Computed values

A two-dimensional (2D) nanosheet of PbO-type FeTe (layer number N = 1) was studied in PBE+D3(BJ), where its net magnetic moment equals 1.0 μB/atom.